First-principles data

When Cd3ZnSe4 (I-42m) is calculated with PBEsol, the elastic constant C44 is 26.00 GPa, the Poisson's ratio (Hill average) is 0.353, the longitudinal speed of sound in a polycrystal is 3.773 km/s, the transverse speed of sound in a polycrystal is 1.799 km/s and the elastic Debye temperature is 202.2 K. When neutral antisite palladium on the tantalum sublattice (Pd_Ta) in hexagonal HfTaPd6 (P6_3/mmc) (vs. pure elements, 48 atoms/cell) is calculated with BLYP (remark: doubtful: it includes the strain energy of another functional's geometry), the formation energy is 0.0 eV. We ran PBEsol on hexagonal BaLaAu4 (P6/mmm) and found that its lowest optical phonon at the zone centre (negative if imaginary) is 34.51 cm⁻¹. When the (010) face of orthorhombic Au2Ag3 (Immm) (8.2 Å thick) is calculated with MS-B86bl (remark: doubtful), the density of states within about 0.2 eV of the Fermi level is 0.262 states/eV per atom. When neutral argon at an interstitial site (Ar_i) in orthorhombic GdMnGe2O7 (Cmme) (calculated in a cell of 44 atoms) is calculated with PBEsol, the largest shift of a host atom is 0.176 Å. When a bromine dopant on an arsenic site (6-fold site) in monoclinic WAs2 (C2/m) (8.33% Br doping) is calculated with OFR2, the density of states within about 0.4 eV of the Fermi level is 0.480 states/eV per atom. We ran r²SCAN on a phosphorus dopant on a sulfur site (P_S) in tetragonal MgAg2TiS4 (I-4) (1/16 substitution) and found that its net spin moment of the cell is 1 μB and its largest spin moment on one atom is 0.295 μB. We ran TM on an antimony dopant on an arsenic site (Sb_As) in hexagonal Zr5Pb3As (P6_3/mcm) (1/4 substitution) and found that its density of states within about 0.4 eV of the Fermi level is 0.520 states/eV per atom. When a zinc dopant on a gallium site (Zn_Ga) in tetragonal Ca5InGa2 (I4/mcm) (doped with 25% zinc) is calculated with r2SCAN+D3(BJ), the density of states within about 0.4 eV of the Fermi level is 0.755 states/eV per atom. When a neutral oxygen vacancy (V_O) (site 6 of 8) in monoclinic ordered Mg0.5Cd0.25Zn0.25O (Pm) (calculated in a cell of 64 atoms) is calculated with RS-DDH, the theoretical widest gap near the Fermi level is 2.709 eV and the theoretical gap between filled and empty levels is 2.709 eV. We ran BEEF-vdW on hexagonal Hf4C2AsS (P-6m2) and found that its density of states within about 0.2 eV of the Fermi level is 0.347 states/eV per atom. We ran r²SCAN on an ultrathin sheet of monoclinic SnPO3F (P2_1/c) (1-layer-thick film) and found that its ionization energy is 6.9 eV.